DFT results

compound; system; functional; remark; electron affinity [eV]
GeSb2S4; ultrathin sheet; LDA; doubtful; 5.29
SnSSe; ultrathin sheet, in-plane uniaxial ε = -1.5%, ⊥ shortest lattice translation; r²SCAN; doubtful; 5.49
Pb2SSe; ultrathin sheet; r²SCAN; doubtful; 2.67
Bi2Te2Se; ultrathin sheet; PBEsol; -; 4.59
BiSbSe2Te; sheet; optB86b-vdW; -; 4.94
MoS2; ultrathin sheet, +1.2% in-plane biaxial strain; PBEsol; -; 4.38
ScBiSb2Te6; sheet; HSE06; doubtful; 3.88
SnSe; sheet; r²SCAN; -; 3.24
BiSbTe3; ultrathin sheet, in-plane uniaxial ε = +0.75%, ⊥ shortest lattice translation; TPSS; -; 4.32
WSeTe; ultrathin sheet; r²SCAN; -; 3.62
Ti2SSe3; ultrathin sheet, same cell size and shape as Sn2SSe3; rev-vdW-DF2; -; 5.39
W2Se3Te; sheet; PBE0@PBE; doubtful; 3.20
GeS; ultrathin sheet; HSE06@PBE; -; 2.94
Ge2TeSe; ultrathin sheet, +2% uniaxial strain along the shortest lattice vector; rSCAN; doubtful; 3.76
WMoS4; ultrathin sheet; LDA; -; 4.19
InSbSe3; ultrathin sheet, same cell size and shape as BiSbSe3; LDA; doubtful; 5.37
CuI; sheet, +1.5% uniaxial strain in its plane, at right angles to a shortest lattice vector; HSEsol; -; 2.43
Sc2SSeTe; ultrathin sheet; LDA; -; 4.89
NbReS4; ultrathin sheet, +1.2% in-plane biaxial strain; HSE06@PBE; -; 4.26
AuBr; ultrathin sheet; PBEsol+SOC; -; 5.46
BiInSeTe2; ultrathin sheet; r²SCAN+D3(BJ); doubtful; 4.38
WTe2; ultrathin sheet, +0.8% in-plane biaxial strain; PBE; -; 3.73
InGaSSe; ultrathin sheet; SCAN; -; 4.38
WMoO6; ultrathin sheet; PBE+U; doubtful; 7.25
MoSeTe; sheet, +3% uniaxial strain along a shortest lattice vector, other dimensions held; PBE; doubtful; 3.71
Re3Te2Se2Br; ultrathin sheet; PBEsol; -; 5.05
WSTe; ultrathin sheet; LDA; doubtful; 3.10
MoSTe; ultrathin sheet, -2% uniaxial strain along the shortest lattice vector; HSE06@PBE; doubtful; 4.50
In2SeS; ultrathin sheet; r²SCAN+rVV10; doubtful; 4.37
SnMgO2; ultrathin sheet; r²SCAN; doubtful; 0.89
SnBiInTe4; ultrathin sheet, +1.5% in-plane biaxial strain; PBEsol; doubtful; 4.58
ZrSn2S6; ultrathin sheet; LAK; -; 5.58